| Compound | Case | Theory | Remark | Oxygen–silicon bond length [Å] | O–Sn bond length to the adsorbate [Å] |
|---|---|---|---|---|---|
| silanol-terminated SiO2 (α-cristobalite, (101) face) with 4.9 single ≡Si–OH sites per nm² | surface O atom (bonded to Si, and to Sn of the adsorbate; 0.4 Å below the adsorbate-free surface's top heavy atom) beside the adsorbed product of the step O-Sn(NMe2)3* + O3 → O-Sn(NMe2)2(NMeCH2-OOOH)* (earlier: Sn(NMe2)4 binds at O-H and loses NMe2 as HNMe2), θ = 0.61 nm⁻² | r2SCAN+rVV10 | the product may have lower forms | 1.60 | 1.95 |